ωB97X-D3(BJ) run on gaseous AlH2Cl⁻, doublet, anion of: chlorodihydridoaluminium finished: center-to-ligand Al-H separation = 1.627 Å, aluminum–chlorine distance = 2.240 Å, Cl-Al-H bond angle = 107 degrees, angle subtended at Al by two H atoms = 112 degrees
ωB97X-D3(BJ) run on the reactant complex of the gas-phase ligand exchange AlH(CH3)2 + Zn(C2H5)2 → Al(C2H5)(CH3)2 + ZnH(C2H5), singlet finished: Al-H internuclear distance for the bond broken in going from reactants to products = 1.59 Å, Mayer bond order (MBO) of the Al–H bond cleaved during the reaction = 0.96, Zn-C internuclear distance for the bond broken in going from reactants to products = 2.05 Å, Mayer bond order (MBO) of the Zn–C bond cleaved during the reaction = 0.70, Al-C bond distance (bond that forms during the reaction) = 2.28 Å, Mayer bond order of the Al–C bond formed in the reaction = 0.35
ωB97X-D3(BJ) run on gaseous AlH2(OSiMe3)⁺, doublet, cation of: dihydrido(trimethylsiloxo)aluminium finished: center-to-ligand Al-H separation = 1.564 Å, aluminum–oxygen distance = 1.737 Å, angle subtended at Al by two H atoms = 133 degrees, min ∠H-Al-O = 113 degrees, largest ∠H–Al–O = 114 degrees
ωB97X-D3(BJ) run on gaseous AlH2(OSiMe3)⁻, doublet, anion of: dihydrido(trimethylsiloxo)aluminium finished: center-to-ligand Al-H separation = 1.635 Å, aluminum–oxygen distance = 1.782 Å, angle subtended at Al by two H atoms = 112 degrees, min ∠H-Al-O = 108 degrees, largest ∠H–Al–O = 110 degrees
ωB97X-D3(BJ) run on gaseous AlH(OH)2⁺, doublet, cation of: hydridodihydroxoaluminium (remark: a structure keeps a stray imaginary mode) finished: center-to-ligand Al-H separation = 1.726 Å, min. Al-O distance (centre to ligand) = 1.598 Å, longest centre–ligand distance r_max(Al–O) = 1.684 Å, min ∠H-Al-O = 72 degrees, largest ∠H–Al–O = 136 degrees, angle subtended at Al by two O atoms = 152 degrees
ωB97X-D3(BJ) run on gaseous AlH(NEtMe2)⁺, doublet, cation of: (ethyldimethylamine)hydridoaluminium finished: center-to-ligand Al-H separation = 1.589 Å, aluminum–nitrogen distance = 1.998 Å, H-Al-N bond angle = 106 degrees
PBE0-D3(BJ) run on gaseous AlH2(SH) finished: Al-H bond distance, center to ligand = 1.579 Å, Al-S bond distance, center to ligand = 2.181 Å, IAO partial charge of the central Al atom = 0.71 e, Bader charge of the central Al atom = 2.23 e
ωB97X-D3(BJ) run on gaseous AlH2F, name: fluorodihydridoaluminium finished: center-to-ligand Al-H separation = 1.572 Å, aluminum–fluorine distance = 1.656 Å, F-Al-H bond angle = 117 degrees, angle subtended at Al by two H atoms = 126 degrees
PBE0-D3(BJ) run on gaseous AlH2(SMe) finished: Al-H bond distance, center to ligand = 1.579 Å, Al-S bond distance, center to ligand = 2.167 Å, IAO partial charge of the central Al atom = 0.68 e, Bader charge of the central Al atom = 2.22 e
PBE0-D3(BJ) run on gaseous [AlH2(NH2)]2 finished: Al-H bond distance, center to ligand = 1.590 Å, Al-N bond distance, center to ligand = 1.956 Å, IAO partial charge of the central Al atom = 0.82 e, Bader charge of the central Al atom = 2.34 e, interatomic distance between the two central atoms = 2.816 Å
ωB97X-D3(BJ) run on gaseous AlH2(NEtMe)⁻, doublet, anion of: (ethylmethylamido)dihydridoaluminium (remark: the ion is at best metastable) finished: center-to-ligand Al-H separation = 1.635 Å, aluminum–nitrogen distance = 1.856 Å, angle subtended at Al by two H atoms = 115 degrees, H-Al-N bond angle = 108 degrees
ωB97X-D3(BJ) run on gaseous AlH2Et⁻, doublet, anion of: ethyldihydridoaluminium finished: center-to-ligand Al-H separation = 1.641 Å, center-to-ligand Al-C separation = 2.023 Å, C-Al-H bond angle = 110 degrees, angle subtended at Al by two H atoms = 111 degrees
ωB97X-D3(BJ) run on gaseous AlH3(thf), name: trihydrido(tetrahydrofuran)aluminium finished: center-to-ligand Al-H separation = 1.600 Å, aluminum–oxygen distance = 1.964 Å, smallest H–Al–H bond angle = 117 degrees, largest angle subtended at Al by two H atoms = 119 degrees, min ∠H-Al-O = 99 degrees, largest ∠H–Al–O = 100 degrees
ωB97X-D3(BJ) run on gaseous AlH2(NHMe)⁺, doublet, cation of: dihydrido(methylamido)aluminium finished: center-to-ligand Al-H separation = 1.554 Å, aluminum–nitrogen distance = 1.961 Å, angle subtended at Al by two H atoms = 142 degrees, min ∠H-Al-N = 108 degrees, largest ∠H–Al–N = 110 degrees
ωB97X-D3(BJ) run on gaseous AlH2(iPr), name: dihydrido(isopropyl)aluminium finished: center-to-ligand Al-H separation = 1.591 Å, center-to-ligand Al-C separation = 1.959 Å, C-Al-H bond angle = 120 degrees, angle subtended at Al by two H atoms = 119 degrees
ωB97X-D3(BJ) run on gaseous AlH2(SiMe3), name: dihydrido(trimethylsilyl)aluminium finished: center-to-ligand Al-H separation = 1.596 Å, aluminum–silicon distance = 2.450 Å, angle subtended at Al by two H atoms = 116 degrees, H-Al-Si bond angle = 122 degrees
ωB97X-D3(BJ) run on pre-reactive complex for gas-phase ligand exchange between SiHCl3 and AlCl3 to form SiCl4 and AlHCl2, spin multiplicity 1 finished: Al-H bond distance (bond that forms during the reaction) = 3.20 Å, Mayer bond order of the Al–H bond formed in the reaction = 0.00
PBE0-D3(BJ) run on gaseous AlH2(hmds), hmds: bis(trimethylsilyl)amido finished: Al-H bond distance, center to ligand = 1.582 Å, Al-N bond distance, center to ligand = 1.791 Å, IAO partial charge of the central Al atom = 0.85 e, Bader charge of the central Al atom = 2.29 e
ωB97X-D3(BJ) run on gaseous AlH(NHtBu), name: (tert-butylamido)hydridoaluminium finished: center-to-ligand Al-H separation = 1.607 Å, aluminum–nitrogen distance = 1.779 Å, H-Al-N bond angle = 113 degrees
PBE0-D3(BJ) run on gaseous AlH2(NEt2) finished: Al-H bond distance, center to ligand = 1.584 Å, Al-N bond distance, center to ligand = 1.772 Å, IAO partial charge of the central Al atom = 0.80 e, Bader charge of the central Al atom = 2.27 e
ωB97X-D3(BJ) run on transition state of the gas-phase ligand exchange SiH3N(CH3)2 + Al(N(CH3)2)3 → SiH2(N(CH3)2)2 + AlH(N(CH3)2)2, on the singlet potential energy surface finished: Al-H distance (forming bond) = 1.72 Å, Mayer bond order of the forming Al-H bond = 0.54
ωB97X-D3(BJ) run on pre-reaction complex of the gas-phase silylation AlH(CH3)2 + Si2Cl6 → Al(SiCl3)(CH3)2 + SiHCl3, spin multiplicity 1 finished: Al-H internuclear distance for the bond broken in going from reactants to products = 1.62 Å, Mayer bond order (MBO) of the Al–H bond cleaved during the reaction = 0.73, scissile Si–Si bond distance = 2.32 Å, Si–Si Mayer bond order (breaking bond) = 0.91, Al-Si bond distance (bond that forms during the reaction) = 3.25 Å, Mayer bond order of the Al–Si bond formed in the reaction = 0.06
ωB97X-D3(BJ) run on gaseous AlH(OH)⁺, singlet, cation of: hydrido(hydroxo)aluminium finished: center-to-ligand Al-H separation = 1.540 Å, aluminum–oxygen distance = 1.595 Å, H-Al-O bond angle = 180 degrees
ωB97X-D3(BJ) run on gaseous AlH3(C2H4), name: (ethylene)trihydridoaluminium finished: center-to-ligand Al-H separation = 1.590 Å, center-to-ligand Al-C separation = 2.562 Å, smallest C2H4-Al-H angle = 96 degrees, largest C2H4-Al-H angle = 97 degrees, smallest H–Al–H bond angle = 118 degrees, largest angle subtended at Al by two H atoms = 119 degrees
ωB97X-D3(BJ) run on gaseous AlH2(OMe), name: dihydrido(methoxo)aluminium finished: center-to-ligand Al-H separation = 1.582 Å, aluminum–oxygen distance = 1.689 Å, angle subtended at Al by two H atoms = 125 degrees, min ∠H-Al-O = 117 degrees, largest ∠H–Al–O = 119 degrees
ωB97X-D3(BJ) run on gaseous AlHI2⁺, doublet, cation of: hydridodiiodoaluminium finished: aluminum–hydrogen distance = 1.546 Å, center-to-ligand Al-I separation = 2.471 Å, H-Al-I bond angle = 139 degrees, angle subtended at Al by two I atoms = 82 degrees
ωB97X-D3(BJ) run on gaseous AlH2(NEtMe), name: (ethylmethylamido)dihydridoaluminium finished: center-to-ligand Al-H separation = 1.585 Å, aluminum–nitrogen distance = 1.770 Å, angle subtended at Al by two H atoms = 124 degrees, H-Al-N bond angle = 118 degrees
ωB97X-D3(BJ) run on gaseous AlH(SH), name: hydrido(sulfanyl)aluminium finished: center-to-ligand Al-H separation = 1.595 Å, aluminum–sulfur distance = 2.187 Å, H-Al-S bond angle = 114 degrees
PBE0-D3(BJ) run on gaseous AlH2(tBu) finished: Al-H bond distance, center to ligand = 1.592 Å, Al-C bond distance, center to ligand = 1.975 Å, IAO partial charge of the central Al atom = 0.81 e, Bader charge of the central Al atom = 2.23 e
ωB97X-D3(BJ) run on gaseous AlH(CF3)⁻, singlet, anion of: hydrido(trifluoromethyl)aluminium finished: aluminum–hydrogen distance = 1.676 Å, aluminum–carbon distance = 2.138 Å, C-Al-H bond angle = 89 degrees
ωB97X-D3(BJ) run on gaseous AlHEt⁺, singlet, cation of: ethylhydridoaluminium finished: center-to-ligand Al-H separation = 1.554 Å, center-to-ligand Al-C separation = 1.912 Å, C-Al-H bond angle = 178 degrees
ωB97X-D3(BJ) run on gaseous AlH2(hmds)⁻, doublet, anion of: (bis(trimethylsilyl)amido)dihydridoaluminium finished: center-to-ligand Al-H separation = 1.632 Å, aluminum–nitrogen distance = 1.903 Å, angle subtended at Al by two H atoms = 110 degrees, min ∠H-Al-N = 107 degrees, largest ∠H–Al–N = 109 degrees